Computed values

We ran r²SCAN on cubic cobalt phosphosulfide (P2$_{1}$3) and found that its calculated E$_{g}$^dir is 1.73 eV.
When CuGaSe2, doped with 10^15 cm⁻³ Zn, grown at 850 °C with anion share 1 and copper share 1 is calculated with VASP (PBEsol with hybrid band edges), the thermal ionisation energy of the acceptor is 0.0408 eV, the log₁₀ of the concentration of compensating charges in cm⁻³ is 20.37 and the thermodynamic supersaturation is -1.55 eV.